- altaite (lead telluride): PW91 calculated bandgap energy 0.83 eV [expt.: band gap = 0.31 eV (cubic, 298 K)]
- HfW₃Mo₂N₆ (C2/m): DFT (PBE) calculated bandgap energy 0.00 eV